Computed values

An O atom (bonded to 1 Ga and 2 Zn; 1.74 Å from the defect) at interstitial H (charge +1; as a hydroxyl; nearest metals In at 2.5 Å, In at 2.7 Å, In at 2.7 Å, Zn at 2.7 Å and Ga at 2.7 Å) in amorphous phase of InGaZnO4 (3 K/ps quench) was studied in LAK on r2SCAN geometries (remark: such values missed their lab check; a learned potential made the glass), where its ¹⁷O quadrupolar coupling constant C_Q equals 3.47 MHz.